Calculated properties

Crystal  Symmetry  Theory  Formation enthalpy [eV/atom]
Cs2CuBi  Cmcm  r²SCAN  -0.3